Relaxed structures from a DFT study of an N vacancy near the interface of Si3N4 on Si(111)

They can include metastable forms and reference structures, such as a clean host or a free molecule. Learned potentials proposed many of the starting structures, and made any amorphous part.

A periodic cell (H25N82Si172, charge -2, net moment 1 μB), relaxed in r2SCAN:
279
Lattice="11.5491 0 0 0 13.3358 0 -0.9832 0.6514 26.3475" pbc="T T T"
Si 1.614 3.388 0.501
Si 7.437 6.49 0.495
Si 11.146 6.683 0.482
Si 3.62 6.929 0.557
Si 1.785 10.183 0.65
Si 11.228 0.308 0.74
Si 5.273 3.599 0.725
Si 5.693 10.213 0.72
Si 3.492 0.186 0.777
Si 9.319 10.236 0.939
Si 9.352 3.371 1.023
Si 7.493 0.181 1.153
Si 1.651 5.69 1.184
Si 11.318 9 1.266
Si 7.475 8.849 1.398
Si 5.438 5.763 1.542
Si 3.687 9.103 1.45
Si 1.577 12.392 1.5
Si 3.484 2.38 1.586
Si 7.262 2.473 1.62
Si 9.336 5.655 1.619
Si 5.468 12.408 1.561
Si 11.335 2.405 1.735
Si 9.437 12.42 1.812
Si 1.679 5.687 3.669
Si 11.329 9.014 3.72
Si 7.452 8.98 3.799
Si 3.64 9.053 3.813
Si 3.561 2.386 3.929
Si 5.514 5.747 3.901
Si 1.637 12.394 3.87
Si 5.49 12.409 3.9
Si 7.391 2.415 3.956
Si 11.314 2.377 4.042
Si 9.365 5.708 3.95
Si 9.431 12.389 4.092
Si 1.699 7.901 4.533
Si 3.574 4.617 4.64
Si 9.407 7.949 4.623
Si 7.429 11.243 4.606
Si 3.579 11.267 4.612
Si 5.492 1.283 4.721
Si 7.425 4.621 4.717
Si 11.332 4.624 4.661
Si 5.528 7.954 4.679
Si 11.341 11.207 4.686
Si 1.679 1.25 4.756
Si 9.338 1.3 4.76
Si 1.703 7.903 6.928
Si -0.241 4.603 7.025
Si 3.6 4.594 7.025
Si 9.39 7.938 6.986
Si 5.523 7.951 7.031
Si -0.219 11.268 7.023
Si 3.601 11.27 6.954
Si 7.424 11.272 6.981
Si 1.69 1.265 7.101
Si 5.522 1.282 7.068
Si 9.349 1.275 7.107
Si 7.453 4.61 7.058
Si 1.704 10.136 7.712
Si 9.37 10.171 7.707
Si -0.222 6.821 7.755
Si 3.613 6.802 7.798
Si 7.449 6.835 7.784
Si 5.508 10.18 7.796
Si -0.248 13.504 7.848
Si 3.623 13.46 7.804
Si 1.67 3.504 7.853
Si 5.544 3.505 7.862
Si 9.372 3.491 7.864
Si 7.417 13.48 7.873
Si 1.708 10.171 10.034
Si 9.376 10.174 10.026
Si -0.218 6.808 10.102
Si 7.432 6.82 10.13
Si 3.648 13.45 10.138
Si 1.664 3.51 10.228
Si 5.587 3.499 10.246
Si 9.361 3.465 10.24
Si 3.637 6.775 10.166
Si 5.507 10.181 10.158
Si -0.235 13.539 10.221
Si 7.413 13.472 10.269
Si -0.228 9.067 10.707
Si 3.629 2.348 10.83
Si 3.571 9.013 10.834
Si 7.467 9.061 10.805
Si 9.371 5.725 10.862
Si 1.715 12.38 10.888
Si 9.391 12.356 10.886
Si 1.695 5.745 11.011
Si -0.26 2.433 11.118
Si 5.564 5.713 11.095
Si 5.488 12.346 11.126
Si 7.463 2.337 11.17
Si -0.253 9.07 12.994
Si 3.623 2.339 13.125
Si 3.477 9.026 13.149
Si 7.417 9.082 13.113
Si 9.361 5.795 13.18
Si 9.4 12.333 13.208
Si 1.698 12.431 13.23
Si 1.777 5.792 13.403
Si 5.601 5.73 13.533
Si 7.488 2.293 13.65
Si -0.28 2.564 13.551
Si 5.412 12.294 13.572
Si 9.375 8.044 13.836
Si -0.18 11.239 13.892
Si 1.682 1.356 14.029
Si 5.459 8.091 13.96
Si 7.47 11.233 14.021
Si 3.652 4.473 14.078
Si 1.533 8.041 14.095
Si -0.255 5.033 14.213
Si 3.402 11.083 14.208
Si 9.559 1.058 14.294
Si 5.327 1.196 14.341
Si 7.631 4.658 14.331
H 7.67 11.015 15.487
N 9.671 8.242 15.55
N 5.47 8.744 15.558
N 0.17 11.207 15.631
N 1.963 1.461 15.739
N 3.547 3.884 15.686
H 7.046 2.248 15.793
N -0.567 5.883 15.819
N 1.023 8.406 15.817
N 3.016 10.373 15.837
H 9.345 9.131 15.92
N 9.896 13.598 15.859
N 8.059 4.854 16.028
N 4.783 1.234 16.068
H 6.235 8.396 16.134
Si 3.353 2.251 16.313
Si -0.464 7.626 16.32
Si 1.34 10.076 16.335
H 1.564 0.77 16.381
Si 9.68 5.046 16.634
Si 4.405 9.562 16.635
H -0.341 3.212 16.673
Si -0.546 12.395 16.662
N 7.111 2.337 16.806
N 10.235 3.427 16.857
N 7.086 13.088 17.24
Si 8.815 13.382 17.201
Si 7.073 4.011 17.28
Si 4.013 4.425 17.277
Si 5.956 1.189 17.372
H 8.071 7.861 17.366
N 5.608 4.712 17.524
N 5.224 10.75 17.531
H 3.532 7.587 17.648
H 3.532 12.382 17.608
H 1.963 5.431 17.683
N 9.717 11.943 17.685
N 0.702 13.045 17.719
N 3.267 2.889 17.889
N 4.046 8.439 17.86
N 2.909 5.538 18.032
N 10.738 8.195 18.028
N 0.997 10.373 18.028
Si 6.635 11.581 17.976
N 9.499 5.875 18.132
H 0.361 0.541 18.196
Si 9.611 2.761 18.298
Si 9.109 7.5 18.331
N 9.385 1.082 18.437
N 7.854 10.43 18.467
N 3.234 12.111 18.54
N 8.139 3.662 18.66
Si 1.57 11.908 18.719
H 10.091 5.525 18.879
N 5.131 1.444 19.013
Si 0.047 9.328 19.039
Si 4.508 11.103 19.147
Si 9.228 11.206 19.129
H 0.116 3.591 19.163
N -0.614 2.94 19.427
Si 4.834 8.351 19.43
H 7.337 1.085 19.55
Si 3.759 2.565 19.456
Si 6.999 9.344 19.491
N 5.908 12.082 19.459
Si 3.089 5.605 19.743
N 8.164 7.848 19.82
Si 8.693 0.67 19.945
H 1.625 1.746 19.914
N 10.323 10.142 20.002
N 3.718 7.149 20.101
Si 7.771 4.239 20.199
Si 5.571 13.583 20.162
N 4.052 4.159 20.283
N 6.568 5.444 20.345
N 1.167 9 20.343
N 4.198 9.792 20.311
N 8.591 12.33 20.308
N 1.482 11.966 20.447
N 2.434 1.969 20.49
N 1.53 6.124 20.533
Si 6.541 7.078 20.553
H 8.732 8.044 20.65
Si 2.239 7.713 20.785
Si 10.364 3.177 21.007
N 9.276 4.545 20.954
N 9.173 1.823 21.158
N 6.776 3.255 21.245
Si 5.49 4.407 21.247
N 7.139 9.887 21.172
N 4.364 12.957 21.26
Si 1.345 10.48 21.367
N 6.546 0.681 21.563
Si 2.762 12.503 21.609
Si 7.704 11.493 21.666
N 0.34 3.917 21.788
Si 10.191 10.065 21.769
Si 0.679 5.581 21.904
Si 7.606 1.968 21.969
Si 3.773 9.655 22.037
Si 2.069 1.952 22.205
N 6.527 7.338 22.278
N 2.725 10.932 22.331
N 2.731 8.262 22.361
Si 9.424 5.042 22.547
N 0.126 10.426 22.508
N -0.826 6.19 22.557
Si 6.577 8.977 22.555
N 9.086 11.128 22.564
Si 5.486 13.141 22.561
N 9.6 8.673 22.767
N 2.418 13.667 22.766
N 5.179 4.969 22.905
N 6.526 11.892 22.988
H 2.636 5.513 23.08
N 5.056 9.56 23.105
N 0.598 1.918 23.194
N 3.328 2.683 23.252
N 1.708 5.886 23.285
N 9.954 3.606 23.412
N 8.055 5.474 23.367
Si 0.103 3.526 23.49
Si 6.457 6.085 23.455
N 7.81 1.902 23.672
Si 10.486 7.47 23.663
Si 1.983 7.553 23.759
Si 8.892 9.911 23.78
Si 3.295 1.063 24.025
Si 4.38 3.839 24.02
N 4.96 13.901 24.011
N 0.429 8.211 24.138
N 7.279 9.547 24.091
Si 5.942 10.67 24.073
Si 0.183 9.948 24.168
Si 6.355 1.518 24.562
Si 9.126 2.659 24.591
Si 0.587 1.705 24.901
N 5.593 2.97 24.893
N 10.162 10.175 24.893
Si 8.369 5.681 25.041
H 3.911 8.005 24.956
H 2.025 11.193 24.958
N 9.688 6.867 25.15
N 0.635 3.484 25.169
H 6.272 3.648 25.237
N 6.741 6.408 25.216
N 2.973 7.669 25.162
H 4.962 12.28 25.237
H 3.335 5.539 25.332
N 1.124 10.842 25.258
H 10.121 11.102 25.301
N 2.162 0.986 25.386
N 10.354 1.456 25.356
N 3.856 4.673 25.412
N 5.073 11.277 25.391
N 8.559 4.013 25.623
H 7.661 13.309 25.607
N 7.064 0.749 25.864
H 8.137 11.281 25.853

A periodic cell (H25N82Si172, charge -2, net moment 1 μB), relaxed in r2SCAN:
279
Lattice="11.5491 0 0 0 13.3358 0 -0.9832 0.6514 26.3475" pbc="T T T"
Si 1.622 3.395 0.486
Si 11.182 6.683 0.502
Si 7.47 6.457 0.569
Si 3.656 6.937 0.559
Si 1.8 10.184 0.633
Si 11.232 0.306 0.722
Si 5.732 10.22 0.729
Si 3.486 0.183 0.771
Si 5.281 3.588 0.765
Si 9.342 10.227 0.941
Si 9.377 3.365 1.003
Si 7.503 0.169 1.144
Si 1.685 5.691 1.188
Si 11.342 8.999 1.271
Si 7.499 8.838 1.41
Si 3.71 9.114 1.438
Si 1.578 12.386 1.493
Si 3.48 2.372 1.59
Si 7.286 2.465 1.617
Si 9.383 5.638 1.649
Si 5.45 5.756 1.572
Si 5.471 12.414 1.563
Si 11.353 2.399 1.722
Si 9.449 12.416 1.806
Si 1.7 5.687 3.674
Si 11.346 9.014 3.723
Si 7.468 8.98 3.804
Si 3.654 9.058 3.803
Si 3.563 2.383 3.931
Si 5.525 5.746 3.924
Si 1.642 12.391 3.866
Si 5.498 12.415 3.899
Si 7.409 2.416 3.953
Si 11.326 2.375 4.032
Si 9.392 5.702 3.972
Si 9.441 12.39 4.086
Si 1.717 7.903 4.531
Si 9.423 7.949 4.626
Si 7.438 11.246 4.6
Si 3.588 11.27 4.607
Si 5.502 1.289 4.717
Si 3.585 4.612 4.651
Si 7.442 4.62 4.723
Si 11.356 4.618 4.669
Si 5.54 7.96 4.679
Si 11.348 11.206 4.687
Si 1.685 1.245 4.755
Si 9.351 1.3 4.754
Si 1.714 7.906 6.925
Si 3.609 11.275 6.948
Si -0.229 4.599 7.029
Si 3.605 4.593 7.033
Si 9.398 7.94 6.987
Si 5.531 7.957 7.029
Si -0.217 11.268 7.025
Si 7.43 11.278 6.973
Si 1.692 1.264 7.098
Si 5.527 1.29 7.065
Si 9.354 1.279 7.099
Si 7.46 4.612 7.064
Si -0.213 6.822 7.748
Si 1.712 10.141 7.704
Si 9.369 10.173 7.707
Si 3.623 6.805 7.795
Si 7.454 6.839 7.784
Si 5.516 10.186 7.792
Si -0.248 13.507 7.841
Si 3.628 13.465 7.799
Si 1.675 3.499 7.86
Si 5.55 3.509 7.87
Si 9.379 3.491 7.864
Si 7.421 13.486 7.864
Si 1.713 10.18 10.023
Si 9.367 10.176 10.027
Si -0.214 6.812 10.092
Si 7.433 6.826 10.132
Si 3.645 13.459 10.133
Si 1.661 3.508 10.232
Si 9.361 3.466 10.239
Si 3.645 6.779 10.16
Si 5.514 10.19 10.154
Si -0.244 13.546 10.21
Si 5.586 3.507 10.257
Si 7.411 13.481 10.258
Si -0.226 9.075 10.679
Si 3.627 2.353 10.836
Si 3.58 9.02 10.818
Si 7.461 9.062 10.825
Si 9.373 5.728 10.852
Si 1.704 12.391 10.872
Si 9.384 12.362 10.877
Si 1.702 5.749 10.994
Si -0.266 2.432 11.124
Si 5.567 5.725 11.108
Si 5.487 12.358 11.115
Si 7.461 2.341 11.171
Si -0.247 9.082 12.959
Si 3.612 2.348 13.132
Si 3.496 9.048 13.128
Si 7.419 9.079 13.141
Si 9.369 5.79 13.166
Si 9.38 12.342 13.198
Si 1.667 12.456 13.209
Si 1.785 5.8 13.377
Si -0.299 2.557 13.562
Si 5.607 5.746 13.556
Si 5.408 12.317 13.557
Si 7.472 2.302 13.652
Si 9.398 8.04 13.814
Si -0.205 11.246 13.874
Si 1.668 1.368 14.038
Si 1.552 8.06 14.045
Si 5.452 8.112 14.005
Si 7.458 11.24 14.02
Si 3.654 4.486 14.074
Si 3.383 11.127 14.149
Si -0.241 5.02 14.185
Si 9.527 1.049 14.315
Si 5.317 1.214 14.347
Si 7.643 4.659 14.334
N 9.752 8.231 15.508
H 7.653 11.034 15.487
N 5.401 8.78 15.606
N 0.111 11.194 15.618
N 3.534 3.901 15.687
N 1.948 1.471 15.751
H 7.14 2.174 15.833
N -0.523 5.846 15.79
N 1.076 8.417 15.763
N 2.974 10.473 15.783
H 9.419 9.105 15.901
N 9.814 13.555 15.871
N 8.093 4.82 16.025
N 4.768 1.248 16.073
H 6.193 8.52 16.192
Si 3.337 2.267 16.32
Si -0.389 7.602 16.278
Si 1.319 10.099 16.301
H 1.509 0.805 16.394
Si 9.729 5.01 16.63
Si 4.278 9.619 16.606
H -0.354 3.121 16.707
Si 10.912 12.349 16.666
N 7.123 2.296 16.844
N 10.228 3.373 16.873
Si 8.74 13.334 17.223
Si 7.091 3.996 17.274
Si 4.035 4.436 17.264
H 8.228 7.85 17.3
N 7.02 13.017 17.271
Si 5.937 1.157 17.381
N 5.628 4.706 17.51
H 3.314 7.62 17.541
N 5.14 10.675 17.635
H 3.48 12.478 17.574
N 9.613 11.864 17.679
N 0.592 13.047 17.715
H 2.024 5.478 17.781
N 3.681 8.536 17.789
N 3.257 2.924 17.895
N 10.871 8.159 17.963
N 1.006 10.4 18.001
N 2.993 5.593 18.059
N 9.607 5.85 18.106
Si 6.602 11.481 18.058
H 0.223 0.534 18.189
Si 9.566 2.743 18.323
Si 9.235 7.488 18.296
N 9.338 1.051 18.445
N 3.178 12.234 18.513
N 7.73 10.274 18.579
N 8.116 3.709 18.681
Si 1.52 11.948 18.692
H 10.074 5.442 18.907
N 5.111 1.448 19.008
Si 0.102 9.307 19.001
Si 9.15 11.087 19.125
H 0.08 3.552 19.169
Si 4.738 8.545 19.163
Si 4.422 11.226 19.17
Si 3.755 2.557 19.454
N -0.656 2.919 19.455
N 5.868 12.098 19.484
H 7.312 1.022 19.574
N 8.424 7.885 19.719
Si 7.034 8.973 19.686
Si 3.24 5.582 19.754
H 1.628 1.721 19.917
Si 8.682 0.623 19.963
N 10.373 10.117 19.975
N 4.076 7.12 20.146
Si 7.736 4.373 20.199
Si 5.566 13.609 20.171
N 4.085 4.125 20.315
N 1.254 8.978 20.309
N 4.148 9.848 20.254
N 8.562 12.274 20.304
N 1.47 11.973 20.424
N 2.434 1.964 20.49
N 6.471 5.541 20.468
N 1.748 6.156 20.562
H 8.779 7.685 20.645
Si 5.957 7.099 20.846
Si 2.384 7.753 20.793
N 9.268 4.594 20.943
Si 10.326 3.185 21.034
N 9.155 1.801 21.162
N 6.823 3.293 21.227
N 7.119 9.83 21.221
Si 5.505 4.359 21.318
Si 1.335 10.482 21.331
N 4.347 12.935 21.26
N 6.475 0.753 21.579
Si 2.735 12.513 21.6
Si 10.192 9.988 21.738
Si 7.722 11.43 21.665
N 0.385 3.944 21.763
Si 0.768 5.597 21.9
Si 7.598 1.984 21.961
Si 3.796 9.728 22.027
Si 2.055 1.954 22.204
N 2.689 10.943 22.317
N 2.846 8.27 22.355
Si 9.426 5.094 22.532
N 0.128 10.367 22.473
N 9.108 11.061 22.546
N -0.756 6.179 22.564
N 6.12 7.31 22.559
Si 6.514 8.946 22.601
Si 5.481 13.13 22.556
N 9.616 8.613 22.776
N 2.383 13.662 22.762
N 5.189 4.853 22.983
N 6.595 11.938 22.985
H 2.721 5.535 23.079
N 5.052 9.709 23.101
N 0.578 1.932 23.174
N 3.309 2.655 23.27
N 9.945 3.602 23.339
N 1.791 5.907 23.279
N 8.07 5.573 23.369
Si 0.104 3.547 23.461
Si 6.407 6.015 23.595
N 7.786 1.924 23.67
Si 10.543 7.456 23.676
Si 2.055 7.569 23.758
Si 8.903 9.857 23.769
Si 3.273 1.034 24.024
N 4.938 13.863 24.013
Si 4.355 3.773 24.077
N 0.492 8.208 24.125
N 7.279 9.534 24.108
Si 0.2 9.94 24.146
Si 6.001 10.725 24.082
Si 6.346 1.478 24.564
Si 9.13 2.662 24.56
Si 0.572 1.717 24.882
N 10.177 10.136 24.879
H 2.02 11.219 24.936
N 5.548 2.892 24.968
H 3.974 8.014 24.972
N 0.62 3.503 25.145
Si 8.419 5.691 25.054
N 9.742 6.863 25.166
N 3.033 7.681 25.165
N 1.125 10.854 25.236
N 10.351 1.46 25.334
H 6.216 3.579 25.317
N 6.776 6.329 25.321
H 10.125 11.058 25.294
H 4.995 12.308 25.259
N 2.138 0.984 25.38
H 3.35 5.521 25.354
N 5.155 11.313 25.423
N 3.852 4.647 25.451
N 8.609 4.015 25.599
H 7.674 13.268 25.607
N 7.068 0.704 25.854
H 8.168 11.264 25.853

A periodic cell (H25N82Si172, net moment 1 μB), relaxed in r2SCAN:
279
Lattice="11.5491 0 0 0 13.3358 0 -0.9832 0.6514 26.3475" pbc="T T T"
Si 1.624 3.4 0.478
Si 7.46 6.479 0.527
Si 11.178 6.687 0.487
Si 3.652 6.938 0.567
Si 1.802 10.189 0.635
Si 11.23 0.313 0.714
Si 5.284 3.593 0.744
Si 5.725 10.23 0.735
Si 3.487 0.19 0.766
Si 9.342 10.233 0.93
Si 9.374 3.378 0.983
Si 7.503 0.176 1.139
Si 1.679 5.695 1.183
Si 11.341 9.003 1.264
Si 7.497 8.85 1.402
Si 3.708 9.116 1.44
Si 1.576 12.394 1.486
Si 3.484 2.38 1.579
Si 7.286 2.472 1.603
Si 9.369 5.651 1.621
Si 5.455 5.758 1.557
Si 5.469 12.423 1.562
Si 11.348 2.408 1.709
Si 9.447 12.42 1.8
Si 1.696 5.694 3.67
Si 11.344 9.018 3.719
Si 7.468 8.985 3.799
Si 3.654 9.062 3.804
Si 3.563 2.389 3.922
Si 7.408 2.421 3.942
Si 5.526 5.749 3.911
Si 1.641 12.396 3.859
Si 5.497 12.421 3.897
Si 11.323 2.381 4.02
Si 9.382 5.709 3.951
Si 9.441 12.394 4.079
Si 1.713 7.91 4.533
Si 3.58 4.618 4.647
Si 9.418 7.952 4.623
Si 3.583 11.277 4.609
Si 7.434 11.254 4.601
Si 5.499 1.297 4.715
Si 7.438 4.625 4.72
Si 11.345 4.626 4.661
Si 5.538 7.962 4.678
Si 11.345 11.212 4.687
Si 1.68 1.253 4.751
Si 9.347 1.306 4.75
Si 1.709 7.912 6.928
Si -0.238 4.605 7.024
Si 3.598 4.599 7.031
Si 9.393 7.942 6.985
Si 5.527 7.96 7.028
Si -0.221 11.271 7.025
Si 3.604 11.279 6.952
Si 7.424 11.281 6.974
Si 1.687 1.269 7.095
Si 5.523 1.293 7.064
Si 9.35 1.283 7.098
Si 7.455 4.615 7.062
Si 1.704 10.146 7.714
Si 9.363 10.176 7.711
Si -0.221 6.826 7.753
Si 3.616 6.811 7.801
Si 7.447 6.843 7.789
Si 5.508 10.189 7.798
Si -0.254 13.511 7.847
Si 3.62 13.47 7.804
Si 1.665 3.506 7.859
Si 5.542 3.514 7.873
Si 9.371 3.496 7.867
Si 7.415 13.49 7.868
Si 1.705 10.181 10.035
Si 9.361 10.178 10.031
Si -0.222 6.814 10.098
Si 7.425 6.828 10.137
Si 3.637 13.461 10.139
Si 1.65 3.511 10.233
Si 9.352 3.471 10.243
Si 3.637 6.783 10.168
Si 5.506 10.19 10.16
Si -0.25 13.547 10.217
Si 5.575 3.51 10.26
Si 7.405 13.483 10.262
Si -0.237 9.076 10.694
Si 3.615 2.357 10.839
Si 3.57 9.023 10.831
Si 7.453 9.064 10.831
Si 9.364 5.733 10.861
Si 1.697 12.393 10.885
Si 9.376 12.364 10.884
Si 1.692 5.751 11.001
Si -0.277 2.435 11.128
Si 5.557 5.728 11.114
Si 5.479 12.36 11.121
Si 7.451 2.344 11.173
Si -0.259 9.077 12.975
Si 3.6 2.349 13.135
Si 3.487 9.044 13.142
Si 7.413 9.079 13.147
Si 9.363 5.792 13.177
Si 9.378 12.339 13.205
Si 1.666 12.451 13.224
Si 1.777 5.797 13.384
Si -0.308 2.558 13.565
Si 5.602 5.743 13.562
Si 5.403 12.317 13.564
Si 7.463 2.302 13.653
Si 9.386 8.038 13.836
Si -0.207 11.242 13.882
Si 1.657 1.366 14.042
Si 5.448 8.107 14.004
Si 7.453 11.24 14.025
Si 3.647 4.487 14.078
Si 1.542 8.054 14.055
Si -0.247 5.017 14.192
Si 3.386 11.121 14.167
Si 9.521 1.05 14.313
Si 5.306 1.215 14.344
Si 7.639 4.655 14.337
N 9.732 8.224 15.537
H 7.644 11.03 15.493
N 5.414 8.779 15.608
N 0.116 11.189 15.627
N 3.527 3.901 15.69
N 1.933 1.474 15.755
H 7.132 2.149 15.821
N -0.53 5.843 15.8
N 1.068 8.41 15.777
N 2.986 10.456 15.81
H 9.419 9.11 15.921
N 9.81 13.549 15.869
N 8.094 4.807 16.029
N 4.755 1.245 16.072
H 6.225 8.531 16.173
Si 3.325 2.266 16.319
Si -0.399 7.594 16.289
Si 1.318 10.09 16.309
H 1.501 0.803 16.397
Si 9.727 4.997 16.635
Si 4.289 9.593 16.616
H -0.344 3.116 16.694
Si 10.913 12.349 16.664
N 7.128 2.268 16.834
N 10.239 3.363 16.872
Si 8.732 13.329 17.215
Si 7.096 3.969 17.267
Si 4.04 4.425 17.265
N 7.01 12.998 17.268
Si 5.926 1.15 17.373
H 8.211 7.832 17.363
N 5.635 4.68 17.513
H 3.368 7.553 17.569
H 3.492 12.45 17.57
N 5.159 10.602 17.699
N 9.61 11.855 17.673
N 0.592 13.034 17.723
H 2.041 5.509 17.776
N 3.728 8.479 17.801
N 3.248 2.922 17.895
N 10.866 8.146 17.989
N 1.017 10.384 18.012
N 3.01 5.597 18.068
N 9.601 5.826 18.125
Si 6.601 11.479 18.066
H 0.233 0.524 18.198
Si 9.583 2.722 18.316
Si 9.245 7.46 18.331
N 9.338 1.033 18.443
N 3.19 12.214 18.511
N 7.748 10.269 18.58
N 8.125 3.673 18.669
Si 1.527 11.94 18.694
H 10.096 5.417 18.908
N 5.107 1.439 19.003
Si 0.105 9.3 19.009
Si 9.178 11.101 19.131
H 0.096 3.521 19.164
Si 4.7 8.553 19.202
Si 4.426 11.23 19.203
Si 3.746 2.541 19.446
N -0.643 2.893 19.454
N 5.881 12.09 19.495
H 7.307 1.008 19.566
Si 7.143 9.03 19.685
Si 3.235 5.56 19.761
N 8.442 7.867 19.776
H 1.612 1.738 19.913
Si 8.68 0.618 19.96
N 10.379 10.119 19.983
Si 7.752 4.339 20.18
N 4.11 7.101 20.173
Si 5.578 13.613 20.169
N 4.081 4.111 20.312
N 1.258 8.977 20.325
N 4.16 9.841 20.281
N 8.555 12.265 20.302
N 6.478 5.509 20.404
N 1.483 11.97 20.426
N 2.428 1.953 20.483
N 1.758 6.157 20.564
Si 5.912 7.029 20.749
H 8.823 7.722 20.705
Si 2.362 7.752 20.825
N 9.278 4.582 20.925
Si 10.335 3.173 21.03
N 9.158 1.792 21.158
N 6.831 3.288 21.229
N 7.113 9.81 21.232
Si 5.506 4.34 21.297
Si 1.341 10.492 21.341
N 4.352 12.929 21.251
N 6.485 0.746 21.58
Si 2.74 12.521 21.603
Si 10.199 10.003 21.747
Si 7.716 11.434 21.67
N 0.392 3.945 21.756
Si 0.764 5.596 21.899
Si 7.608 1.978 21.964
Si 3.792 9.721 22.067
Si 2.057 1.958 22.199
N 2.698 10.947 22.326
N 6.186 7.334 22.419
N 2.85 8.261 22.373
Si 9.433 5.095 22.509
N -0.76 6.194 22.538
N 0.132 10.381 22.481
N 9.102 11.068 22.546
Si 6.53 8.959 22.634
Si 5.479 13.133 22.556
N 9.616 8.627 22.774
N 2.395 13.67 22.762
N 5.187 4.889 22.946
N 6.579 11.923 22.977
H 2.705 5.525 23.096
N 5.056 9.681 23.134
N 0.581 1.934 23.168
N 3.317 2.668 23.256
N 9.949 3.609 23.327
N 8.072 5.585 23.333
N 1.777 5.907 23.282
Si 0.109 3.549 23.457
Si 6.418 6.045 23.525
N 7.797 1.922 23.667
Si 10.541 7.46 23.666
Si 2.045 7.562 23.775
Si 8.913 9.868 23.778
Si 3.28 1.049 24.022
N 4.944 13.875 24.009
Si 4.363 3.794 24.056
N 0.486 8.212 24.123
N 7.287 9.539 24.119
Si 5.997 10.73 24.1
Si 0.208 9.947 24.154
Si 6.352 1.493 24.559
Si 9.134 2.673 24.552
Si 0.575 1.722 24.878
N 5.566 2.921 24.936
N 10.186 10.151 24.882
H 2.031 11.223 24.942
Si 8.404 5.708 25.023
H 3.963 8.028 24.98
N 0.624 3.508 25.139
N 9.735 6.869 25.149
N 3.027 7.68 25.173
N 1.137 10.854 25.24
N 10.352 1.471 25.328
H 6.239 3.605 25.281
H 3.352 5.534 25.345
N 6.762 6.378 25.255
H 10.136 11.075 25.292
H 4.997 12.323 25.265
N 2.144 0.994 25.376
N 3.859 4.662 25.432
N 5.146 11.326 25.427
N 8.595 4.034 25.577
H 7.683 13.289 25.601
N 7.067 0.717 25.85
H 8.172 11.275 25.842
